Compound & Space group & Case & Method & Result \\
\hline
K4BeP2 & R-3m & electrons & r2SCAN + spin-orbit coupling & peak τ-scaled power factor σS²/τ at 900 K under the constraint abs(S) ≥ 100 μV K⁻¹ 12 ×10¹⁰ W/(m K² s) \\
tetragonal PrOBr (praseodymium oxybromide) & No. 129 & holes in the valence band & r2SCAN + spin-orbit coupling & maximum power factor divided by relaxation time at 300 K 15 ×10¹⁰ W/(m K² s); maximum power factor divided by relaxation time at 600 K 32 ×10¹⁰ W/(m K² s); maximum power factor divided by relaxation time at 900 K 46 ×10¹⁰ W/(m K² s) \\